Calculated properties

With HSE06, as a correction to r2SCAN+rVV10, we obtain for the (100) tetragonal HfSiO4 surface in I4_1/amd a HSE06 depth of the valence band maximum below the vacuum level of 9.12 eV and a HSE06 electron affinity of the most stable surface of 1.84 eV. With r²SCAN, we obtain for monoclinic ScNi3Si2 in C2/m an E_f of -0.76 eV per atom. With r²SCAN, we obtain for GeSiO4 in P3121 an atomic volume of 13.1 A^3/atom. With r²SCAN, we obtain for tetragonal Zr4NbC5 in I4/mmm an atomic volume of 12.7 A^3/atom. With r²SCAN, we obtain for the (3-2-12) rhombohedral MnSi15N32 surface in R-3 a surface energy σ of 3.13 J/m^2. Calculations on zinc-blende InP with HSE06+D3 yield an E_f of -0.29 eV per atom. In experiments on InP (F-43m), the formation enthalpy is -88.7 kJ/mol (298 K). With r2SCANh, we obtain for T2-MgAl2C2 a calculated bandgap of 2.64 eV. Calculations on orthorhombic HfAu3 in Pmmn with r²SCAN yield a net magnetization of 0.00 μ_B/atom. Calculations on Ca3Co16VO32 in P1 with r2SCAN+U yield a site magnetic moment (max.) of 1.84 Bohr magnetons and a spontaneous magnetization of 0.00 T. With r2SCAN+rVV10, we obtain for the (102) surface of TiRhCu2 in P4mm a surface energy σ of 2.23 J/m^2. Calculations on orthorhombic YBO3 in Pnma with r²SCAN yield a shear modulus of 55 GPa and a Young's modulus E of 145 GPa. With r²SCAN, we obtain for tetragonal MgZr3Zn4 in I4/mmm a shear modulus of 48 GPa and a Young's modulus E of 124 GPa.